Computed values

Within r2SCAN, the AlIrU (10-10) surface in #189 (5.9 Å thick layer) (remark: doubtful: it includes the strain energy of another functional's geometry) is found to have a surface energy of 1.69 J/m2.